First-principles data

r²SCAN on PBEsol geometries gives randomly placed Si vacancies in Ni2Si (space group Pnma) (12.0 per 100 lattice sites, or 36% of the Si sites, begun with parallel moments) (remark: the lattice partly rebuilt itself on relaxing; not fully relaxed; this functional tends to overestimate metals' moments) a magnetic moment magnitude averaged over atoms of 0.04 Bohr magnetons and a largest local magnetic moment magnitude of 0.73 Bohr magnetons.
r²SCAN on PBEsol geometries gives atomic site-swapping disorder in cubic AlCo (space group Pm-3m) (Bragg–Williams order parameter 0.75, with 1 for perfect order and 0 for complete disorder, initialized ferromagnetically) (remark: from only two cells; this functional tends to overestimate metals' moments) a magnetic moment magnitude averaged over atoms of 0.45 Bohr magnetons and a largest local magnetic moment magnitude of 2.13 Bohr magnetons.